First-principles data

crystal & symmetry & theory & remark & alloy formation energy referenced to the Cmmm phases of tellurium and selenium [meV/atom] \\
\hline
Te5Se3 & I4/mmm, No. 139 & PBEsol & doubtful: the cell and its end members may not have kept one structure & 6.895 \\